* a-HfO₂ with a surface OH coverage of 6.7 per nm², tris(methylcyclopentadienyl)yttrium adsorbed on a full inhibitor layer of aniline (bound by aniline + OH* → C6H6N* + H2O; 4.2 per nm²), less one molecule per cell,, supercell area of 1.19 nm²: transition-state theory on ωB97M-V//r²SCAN+rVV10 (remark: not checked against measurements; one patch of a glass that a learned potential made; with estimated vibrations) activation energy for molecular desorption from the Arrhenius equation at 250 °C 1.05 eV, common logarithm of k_des in s⁻¹ for the molecularly adsorbed species leaving intact at 150 °C 5.7, common logarithm of k_des in s⁻¹ for the molecularly adsorbed species leaving intact at 250 °C 8.1, common logarithm of k_des in s⁻¹ for the molecularly adsorbed species leaving intact at 350 °C 9.7
* pristine TiN(100), MoCl5 adsorbed on a full inhibitor layer of 1,3-diisopropylimidazol-2-ylidene (bound by IiPr → C9H15N2* + ½ H2; 1.7 per nm²), supercell area of 1.78 nm²: transition-state theory on r²SCAN+rVV10 (remark: not checked against measurements; its electronic state is in doubt; with estimated vibrations) activation energy for molecular desorption from the Arrhenius equation at 400 °C 4.30 eV, log10 of the desorption prefactor of the molecularly adsorbed species in s⁻¹ at 400 °C 18.7, common logarithm of k_des in s⁻¹ for the molecularly adsorbed species leaving intact at 250 °C -22.7, common logarithm of k_des in s⁻¹ for the molecularly adsorbed species leaving intact at 400 °C -13.5, common logarithm of k_des in s⁻¹ for the molecularly adsorbed species leaving intact at 550 °C -7.6
* bare Mo(110), MoCl5 adsorbed on a full inhibitor layer of 1,3-diisopropylimidazol-2-ylidene (bound by IiPr → C9H15N2* + ½ H2; 2.0 per nm²), 1.54 nm² cell: transition-state theory on r²SCAN+rVV10 (remark: not checked against measurements; each molecule is taken to wait as the bound ion; the adsorbed precursor is ionized, so this holds only at about one per cell; the reference layer relaxed to a lower form; with estimated vibrations) activation energy for molecular desorption from the Arrhenius equation at 400 °C 2.51 eV, log10 of the desorption prefactor of the molecularly adsorbed species in s⁻¹ at 400 °C 16.8, common logarithm of k_des in s⁻¹ for the molecularly adsorbed species leaving intact at 250 °C -7.4, common logarithm of k_des in s⁻¹ for the molecularly adsorbed species leaving intact at 400 °C -2.0, common logarithm of k_des in s⁻¹ for the molecularly adsorbed species leaving intact at 550 °C 1.5
* bare Ru(0001), bis(cyclopentadienyl)dimethylhafnium adsorbed on a full inhibitor layer of bis(dimethylamino)dimethylsilane (bound by SiMe2(NMe2)2 → SiC6H17N2* + ½ H2; 1.9 per nm²), less one molecule per cell,, 1.57 nm² cell: transition-state theory on optB88-vdW//r²SCAN+rVV10 (remark: not checked against measurements; with estimated vibrations) activation energy for molecular desorption from the Arrhenius equation at 250 °C 1.42 eV, common logarithm of k_des in s⁻¹ for the molecularly adsorbed species leaving intact at 150 °C 3.5, common logarithm of k_des in s⁻¹ for the molecularly adsorbed species leaving intact at 250 °C 6.7, common logarithm of k_des in s⁻¹ for the molecularly adsorbed species leaving intact at 350 °C 8.9
* clean W(110), MoCl5 adsorbed on a full inhibitor layer of FC6H4NH2 (bound by FC6H4NH2 → C6H5NF* + ½ H2; 2.7 per nm²), less one molecule per cell,, supercell area of 1.48 nm²: transition-state theory on rev-vdW-DF2//r²SCAN+rVV10 (remark: not checked against measurements; with estimated vibrations) activation energy for molecular desorption from the Arrhenius equation at 400 °C 4.57 eV, common logarithm of k_des in s⁻¹ for the molecularly adsorbed species leaving intact at 250 °C -25.3, common logarithm of k_des in s⁻¹ for the molecularly adsorbed species leaving intact at 400 °C -15.5, common logarithm of k_des in s⁻¹ for the molecularly adsorbed species leaving intact at 550 °C -9.3
* a-SiO₂ with a surface OH coverage of 4.1 per nm², dicarbonyl(methylcyclopentadienyl)(nitrosyl)molybdenum adsorbed on a full inhibitor layer of acetic acid (bound by AcOH + OH* → C2H3O2* + H2O; 3.4 per nm²), supercell area of 1.45 nm²: transition-state theory on optB88-vdW//r²SCAN+rVV10 (remark: not checked against measurements; one patch of a glass that a learned potential made; the slab has a lower form; with estimated vibrations) activation energy for molecular desorption from the Arrhenius equation at 250 °C 0.85 eV, common logarithm of k_des in s⁻¹ for the molecularly adsorbed species leaving intact at 150 °C 7.7, common logarithm of k_des in s⁻¹ for the molecularly adsorbed species leaving intact at 250 °C 9.7, common logarithm of k_des in s⁻¹ for the molecularly adsorbed species leaving intact at 350 °C 11.0
* amorphous Al₂O₃ with 7.2 × 10¹⁴ F atoms/cm², tricarbonyl(2,3-dimethylbutadiene)ruthenium adsorbed, supercell area of 1.11 nm²: transition-state theory on r²SCAN+rVV10 (remark: not checked against measurements; one patch of a glass that a learned potential made; the slab has a lower form) activation energy for molecular desorption from the Arrhenius equation at 250 °C 1.11 eV, log10 of the desorption prefactor of the molecularly adsorbed species in s⁻¹ at 250 °C 18.6, common logarithm of k_des in s⁻¹ for the molecularly adsorbed species leaving intact at 150 °C 5.3, common logarithm of k_des in s⁻¹ for the molecularly adsorbed species leaving intact at 250 °C 7.9, common logarithm of k_des in s⁻¹ for the molecularly adsorbed species leaving intact at 350 °C 9.6, common logarithm of k_des in s⁻¹ for the molecularly adsorbed species leaving intact at 450 °C 10.8
* (0001) surface of β-Si₃N₄ bearing 6.0 Si-H bonds and 6.0 NH groups per square nanometer, (cyclopentadienyl)tris(dimethylamido)hafnium adsorbed, supercell area of 1.50 nm²: transition-state theory on HSE06-D3(BJ)//r²SCAN+rVV10 (remark: not checked against measurements) activation energy for molecular desorption from the Arrhenius equation at 250 °C 0.81 eV, common logarithm of k_des in s⁻¹ for the molecularly adsorbed species leaving intact at 150 °C 9.0, common logarithm of k_des in s⁻¹ for the molecularly adsorbed species leaving intact at 250 °C 10.8, common logarithm of k_des in s⁻¹ for the molecularly adsorbed species leaving intact at 350 °C 12.1, common logarithm of k_des in s⁻¹ for the molecularly adsorbed species leaving intact at 450 °C 13.0
* clean Cu(111), bis(acetylacetonato)dicarbonylruthenium adsorbed, supercell area of 1.48 nm²: transition-state theory on r²SCAN+rVV10 (remark: the adsorbed molecule has a nearly broken bond) activation energy for molecular desorption from the Arrhenius equation at 250 °C 1.87 eV, log10 of the desorption prefactor of the molecularly adsorbed species in s⁻¹ at 250 °C 18.5, common logarithm of k_des in s⁻¹ for the molecularly adsorbed species leaving intact at 150 °C -3.9, common logarithm of k_des in s⁻¹ for the molecularly adsorbed species leaving intact at 250 °C 0.4, common logarithm of k_des in s⁻¹ for the molecularly adsorbed species leaving intact at 350 °C 3.3, common logarithm of k_des in s⁻¹ for the molecularly adsorbed species leaving intact at 450 °C 5.4
* bare NiSi(010), in the setting Pnma, whose b is the shortest axis, MoF6 adsorbed, 1.13 nm² cell: transition-state theory on rev-vdW-DF2//r²SCAN+rVV10 (remark: not checked against measurements; a lower, reacted state exists; the adsorbed molecule has a nearly broken bond; the slab has a lower form) activation energy for molecular desorption from the Arrhenius equation at 250 °C 2.45 eV, common logarithm of k_des in s⁻¹ for the molecularly adsorbed species leaving intact at 150 °C -13.5, common logarithm of k_des in s⁻¹ for the molecularly adsorbed species leaving intact at 250 °C -7.8, common logarithm of k_des in s⁻¹ for the molecularly adsorbed species leaving intact at 350 °C -4.1, common logarithm of k_des in s⁻¹ for the molecularly adsorbed species leaving intact at 450 °C -1.4
* amorphous Ta2O5 with 4.7 OH per nm², carrying the product of O-H* + Mo(NMe2)4 → O-Mo(NMe2)3* + HNMe2 (with further changes of bonds), H2 adsorbed, 1.27 nm² cell: transition-state theory on rev-vdW-DF2//r²SCAN+rVV10 (remark: not checked against measurements; one patch of a glass that a learned potential made; the precursor's own reaction is doubtful; the slab has a lower form) activation energy for molecular desorption from the Arrhenius equation at 250 °C 0.05 eV, common logarithm of k_des in s⁻¹ for the molecularly adsorbed species leaving intact at 150 °C 12.8, common logarithm of k_des in s⁻¹ for the molecularly adsorbed species leaving intact at 250 °C 13.0, common logarithm of k_des in s⁻¹ for the molecularly adsorbed species leaving intact at 350 °C 13.0, common logarithm of k_des in s⁻¹ for the molecularly adsorbed species leaving intact at 450 °C 13.1
* bare Co(0001), dicarbonyl(cyclopentadienyl)(ethyl)ruthenium adsorbed, 0.84 nm² cell: transition-state theory on optB88-vdW//r²SCAN+rVV10 (remark: not checked against measurements) activation energy for molecular desorption from the Arrhenius equation at 250 °C 1.90 eV, common logarithm of k_des in s⁻¹ for the molecularly adsorbed species leaving intact at 150 °C -3.2, common logarithm of k_des in s⁻¹ for the molecularly adsorbed species leaving intact at 250 °C 1.2, common logarithm of k_des in s⁻¹ for the molecularly adsorbed species leaving intact at 350 °C 4.1, common logarithm of k_des in s⁻¹ for the molecularly adsorbed species leaving intact at 450 °C 6.2
* wurtzite-type CoO(0001) surface with a bridging OH coverage of 5.7 nm⁻² (model of the native oxide of Co), tricarbonyl(trimethylenemethane)ruthenium adsorbed on a full inhibitor layer of butylphosphonic acid (bound by BuPO3H2 → PC4H10O3* + H*; 2.8 per nm²), supercell area of 1.40 nm²: transition-state theory on HSE06-D3(BJ)//r²SCAN+rVV10 (remark: not checked against measurements; with estimated vibrations) activation energy for molecular desorption from the Arrhenius equation at 250 °C 0.51 eV, common logarithm of k_des in s⁻¹ for the molecularly adsorbed species leaving intact at 150 °C 11.5, common logarithm of k_des in s⁻¹ for the molecularly adsorbed species leaving intact at 250 °C 12.6
* hydroxylated hexagonal La2O3(0001), with 10.0 OH per nm², (cyclopentadienyl)tris(dimethylamido)hafnium adsorbed, 1.20 nm² cell: transition-state theory on optB88-vdW//r²SCAN+rVV10 (remark: not checked against measurements; includes a rearrangement of the surface; the slab has a lower form; the surface has many forms, and lower ones may exist) activation energy for molecular desorption from the Arrhenius equation at 250 °C 1.29 eV, common logarithm of k_des in s⁻¹ for the molecularly adsorbed species leaving intact at 150 °C 7.6, common logarithm of k_des in s⁻¹ for the molecularly adsorbed species leaving intact at 250 °C 10.6, common logarithm of k_des in s⁻¹ for the molecularly adsorbed species leaving intact at 350 °C 12.6
* native oxide of molybdenum, modeled as amorphous MoO₃ with 4.1 OH per nm², bis(cyclopentadienyl)ruthenium adsorbed, supercell area of 1.46 nm²: transition-state theory on rev-vdW-DF2//r²SCAN+rVV10 (remark: not checked against measurements; a structure isn't fully relaxed; an electron probably moves on adsorption; one patch of a glass that a learned potential made; the adsorbed molecule is an ion) activation energy for molecular desorption from the Arrhenius equation at 250 °C 0.73 eV, common logarithm of k_des in s⁻¹ for the molecularly adsorbed species leaving intact at 150 °C 7.2, common logarithm of k_des in s⁻¹ for the molecularly adsorbed species leaving intact at 250 °C 8.8, common logarithm of k_des in s⁻¹ for the molecularly adsorbed species leaving intact at 350 °C 9.9, common logarithm of k_des in s⁻¹ for the molecularly adsorbed species leaving intact at 450 °C 10.7
* Cu2O(100) with 5.6 bridging OH per nm² (a model of copper's native oxide), bis(ethylcyclopentadienyl)ruthenium adsorbed on a full inhibitor layer of 3-hexyne (bound by hexyne + H* → C6H11*; 2.8 per nm²), 1.43 nm² cell: transition-state theory on HSE06-D3(BJ)//r²SCAN+rVV10 (remark: not checked against measurements; with estimated vibrations) activation energy for molecular desorption from the Arrhenius equation at 250 °C 0.64 eV, common logarithm of k_des in s⁻¹ for the molecularly adsorbed species leaving intact at 150 °C 10.6, common logarithm of k_des in s⁻¹ for the molecularly adsorbed species leaving intact at 250 °C 12.1, common logarithm of k_des in s⁻¹ for the molecularly adsorbed species leaving intact at 350 °C 13.1